Calculated properties

- ZrRu (100)/copper (100), lattice match 3: r2SCAN+rVV10 work of separation 3.50 J/m², shortest distance across 2.38 Å, contact potential -0.700 eV
- molybdenum (110)/strontium fluoride (110) (fluorite structure): r2SCAN+rVV10 (remark: this method failed a lab check: a work of adhesion's change between two substrates) work of separation 0.530 J/m², work of adhesion (at most twice the metal's surface energy) 0.527 J/m², contact angle 148 degrees
- LaMg3 (110)/barium molybdate (112): r2SCAN+rVV10 (remark: this method failed a lab check: work of separation) work of separation 1.07 J/m²
- hafnium nitride (100)/iridium (111): r2SCAN+rVV10 work of separation 4.13 J/m², shortest distance across 2.68 Å, contact potential -3.38 eV
- Fm-3m Au(111) on Cmcm HfGe2(001), fit 3: r2SCAN+rVV10 work of separation 2.10 J/m², shortest distance across 2.49 Å, contact potential 0.970 eV
- P-3m1 PdTe2(0001) on Cmc21 Y3GaO6(110): r2SCAN+rVV10 (remark: this method failed a lab check: work of separation) work of separation 0.449 J/m²
- chromium (110)/AlInAs2 (100) [zincblende (110)]: r2SCAN+rVV10 (remark: this method failed a lab check: work of separation) work of separation 2.58 J/m²
- trigonal silicon nitride (10-10)/Cu3VS4 (110): r2SCAN+rVV10 work of separation 1.74 J/m², shortest distance across 1.87 Å, interface dipole 0.901 eV
- Fm-3m Ca(110) on Pm-3m TlBr(110): r2SCAN+rVV10 (remark: this method failed a lab check: work of separation) work of separation 1.01 J/m²
- R-3m RbSmO2(0001) on F-43m LiAlSi(100): r2SCAN+rVV10 work of separation 0.336 J/m², shortest distance across 3.68 Å, interface dipole -3.19 eV
- Fm-3m Na2Se(111) on P-3m1 MgI2(0001): r2SCAN+rVV10 work of separation 0.168 J/m², shortest distance across 3.39 Å, interface dipole 0.0643 eV
- copper diselenide (101)/trinickel phosphide (110): r2SCAN+rVV10 work of separation 1.54 J/m², shortest distance across 2.26 Å, contact potential 0.442 eV
- yttrium monoselenide (100)/sodium bismuthate (0001): r2SCAN+rVV10 (remark: this method failed a lab check: work of separation) work of separation 4.96 J/m²
- bismuth telluride (0001)/Bi2Te2Se (0001): r2SCAN+rVV10 work of separation 0.306 J/m², shortest distance across 3.90 Å, interface dipole 0.00889 eV
- CuBSe2 (101)/potassium zinc fluoride (110): r2SCAN+rVV10 work of separation 0.538 J/m², shortest distance across 2.06 Å, interface dipole 0.177 eV
- diyttrium carbide (10-14)/gallium antimonide (110): r2SCAN+rVV10 (remark: this method failed a lab check: work of separation) work of separation 1.54 J/m²
- P4/mmm K2PtCl4(001) on R-3c Al2O3(01-12): r2SCAN+rVV10 work of separation 0.341 J/m², shortest distance across 2.50 Å, interface dipole -2.94 eV
- phosphorus pentoxide (100)/rubidium iodide (100): r2SCAN+rVV10 work of separation 0.122 J/m², shortest distance across 2.93 Å, interface dipole 0.0314 eV
- potassium tantalate (100)/strontium titanate (100): r2SCAN+rVV10 work of separation 1.16 J/m², shortest distance across 2.03 Å, interface dipole -2.65 eV
- chromium aluminum carbide (0001)/tungsten carbide (11-20): r2SCAN+rVV10 work of separation 5.65 J/m², shortest distance across 2.26 Å, contact potential -0.117 eV
- scandium diboride (10-11)/TbMg (110): r2SCAN+rVV10 work of separation 2.44 J/m², shortest distance across 2.39 Å, contact potential 0.147 eV
- Fm-3m Pd(100) on C2/m Ga4GeO8(20-1): r2SCAN+rVV10 (remark: this method failed a lab check: work of separation) work of separation 0.689 J/m²
- LiC (101)/rubidium bromide (100): r2SCAN+rVV10 work of separation 0.243 J/m², shortest distance across 2.73 Å, interface dipole 0.403 eV
- dysprosium (0001)/titanium carbide (100): r2SCAN+rVV10 work of separation 2.89 J/m², shortest distance across 2.40 Å, contact potential -1.25 eV
- rhodium (001)/molybdenum mononitride (0001) (δ-MoN structure): r2SCAN+rVV10 work of separation 3.94 J/m², work of adhesion (at most twice the metal's surface energy) 3.94 J/m², contact angle 73.8 degrees, spacing 1.30 Å
- SnSb2Te4 (0001)/copper gallium sulfide (110): r2SCAN+rVV10 work of separation 0.275 J/m², shortest distance across 2.81 Å, interface dipole -0.700 eV
- Pnma YF3(101) on P63/mmc InSe(0001): r2SCAN+rVV10 work of separation 0.309 J/m², shortest distance across 2.86 Å, interface dipole 0.309 eV
- B13C2 (0001)/magnesium (0001): r2SCAN+rVV10 work of separation 2.68 J/m², shortest distance across 2.19 Å, contact potential 1.13 eV
- thallium antimony telluride (01-12)/indium phosphide (110): r2SCAN+rVV10 work of separation 0.492 J/m², shortest distance across 2.50 Å, interface dipole 0.0221 eV
- P-3m1 Ba5Ta4O15(0001) on Pnnm FeP2(001): r2SCAN+rVV10 work of separation 0.977 J/m², shortest distance across 1.97 Å, interface dipole -2.84 eV
- divanadium carbide (010)/titanium digermanide (010): r2SCAN+rVV10 work of separation 3.61 J/m², shortest distance across 2.08 Å, contact potential -1.02 eV
- Ni(111) on La2SiO5(100) (X1 oxyorthosilicate structure): r2SCAN+rVV10 (remark: this method failed a lab check: a work of adhesion's change between two substrates) work of separation 1.19 J/m², work of adhesion (at most twice the metal's surface energy) 1.19 J/m², contact angle 121 degrees